| compound | space group | system | functional | remark | surface energy [J/m²] |
|---|---|---|---|---|---|
| Ta2O5 | Pmmn, No. 59 | (010) surface, 19.5 Å thick | PBEsol | - | 0.8 |
| L11 NiCu | R-3m, No. 166 | (10-10) surface, 3.5 Å thick | EAM (force field) | - | 1.9 |
| AuCu3 | R-3m, No. 166 | (11-20) surface, 4.0 Å thick | PBE | doubtful: it includes the strain energy of another functional's geometry | 1.5 |
| ScInAlN3 | P3m1 | (11-20) surface, 9.4 Å film | PBE | doubtful: it includes the strain energy of another functional's geometry | 1.9 |
| MgHgTe2 | R3m, No. 160 | (11-20) surface, 4.6 Å thick | r2SCAN | - | 0.2 |
| In3Al2P5 | R3m | (11-20) surface, 6.1 Å film | PBE | - | 0.7 |
| ZrTiO4 | P2/c, No. 13 | (001) surface, 10.2 Å thick | SevenNet-0 (machine-learned potential) | - | 0.9 |
| MoCo | P4/mmm, No. 123 | (101) surface, 17.0 Å thick | rVV10 | doubtful: it includes the strain energy of another functional's geometry | 2.8 |
| LuScPt2Bi2 | R3m, No. 160 | (11-20) surface, 7.0 Å thick | PET-OMAD-S (machine-learned potential) | - | 1.1 |
| TaNbC | P3m1, No. 156 | (11-20) surface, 6.3 Å thick | PET-OMAD-S (machine-learned potential) | - | 3.4 |
| K2PtC2 | P-3m1, No. 164 | (11-20) surface, 7.6 Å thick | TPSS | doubtful: it includes the strain energy of another functional's geometry | 0.4 |
| Ca2PI | R-3m, No. 166 | (11-20) surface, 8.6 Å thick | LDA | doubtful: it includes the strain energy of another functional's geometry | 0.8 |
| Nb2WMo2 | Fmm2, No. 42 | (010) surface, 4.6 Å thick | MACE-MPA-0 (machine-learned potential) | - | 2.4 |
| Sr2FeO4 | I4/mmm | (001) surface, 6.2 Å film | PET-OMat-S (machine-learned potential) | - | 0.5 |
| BaNbMnAs2 | I-4m2, No. 119 | (100) surface, 4.0 Å thick | PBE | doubtful: it includes the strain energy of another functional's geometry | 1.0 |
| Ni2GeSi | P21, No. 4 | (100) surface, 9.2 Å thick | MACE-MPA-0 (machine-learned potential) | - | 0.7 |
| In2Ga3As5 | I-4m2, No. 119 | (100) surface, 4.1 Å thick | PBE | doubtful: it includes the strain energy of another functional's geometry | 0.4 |
| RuNiSi2 | P4/mmm, No. 123 | (110) surface, 4.1 Å thick | PBE | doubtful: it includes the strain energy of another functional's geometry | 1.0 |
| InGaAlBSb4 | Cm, No. 8 | (010) surface, 10.7 Å thick | PBE | - | 0.2 |
| InGaNAs | P3m1, No. 156 | (11-20) surface, 5.6 Å thick | revPBE | doubtful: it includes the strain energy of another functional's geometry | 0.1 |
| galena (PbS) | Fm-3m | (001) surface, 11.8 Å film | PET-OMat-S (machine-learned potential) | - | 0.1 |
| Al2GaAs3 | P3m1, No. 156 | (11-20) surface, 4.0 Å thick | PBE | doubtful: it includes the strain energy of another functional's geometry | 0.5 |
| Ga3PAs2 | Imm2, No. 44 | (010) surface, 18.0 Å thick | LDA | doubtful: it includes the strain energy of another functional's geometry | 0.8 |
| HfTiSi4 | Amm2, No. 38 | (010) surface, 5.4 Å thick | r2SCAN | doubtful: it includes the strain energy of another functional's geometry | 2.2 |